Calculations on NiHfGe (F-43m, no. 216) ((001) biaxial strain, ε = -2.4%) with LDA (VWN) yield a hole mass (harmonic mean over directions) of 0.527 m_e. Calculations on MgAl2O4 spinel (Fd-3m) (-1% uniaxial strain along [001]) with HSE06@PBE yield a calculated smallest direct gap of 7.101 eV. With GLLB-SC, we obtain for ordered Sc$_{0.5}$Al$_{0.5}$N (R-3m, no. 166) ((0001) biaxial strain, ε = -0.8%) a mean electron effective mass of 0.42 m_e. Experiment gives SiC (F-43m) a band gap of 2.3 eV (β, sphalerite, 298 K). Calculations on 3C-SiC (F-43m) with PBE0 yield a calculated band gap of 3.19 eV.